DFT results

La in place of Hf at the 180° domain wall on (010) in polar orthorhombic (Pca21) Hf0.5Zr0.5O2 (with the tetragonal pattern kept and the polar layers in register, cations ordered in planes that alternate along c, at -2% biaxial strain across the polar axis, charge -1, defect at (0, 0, 0) of the non-polar parent's cell, one defect per 53 Å² of wall, wall moving with oxygen staying in its cation tetrahedron) was studied in LDA on r2SCAN+rVV10 geometries (remark: not checked against measurements; the wall slides freely from some places; uncorrected for its images' field, which can attract the wall), where its overall migration barrier of the domain wall past the defect in the easier direction equals 0.648 eV and its highest overall energy barrier for domain-wall motion past the defect in the harder direction equals 0.687 eV.